Calculated properties

1. monoclinic ZnBe2O3 [#9]: r2SCAN meta-GGA average volume per atom 8.2 Å3/atom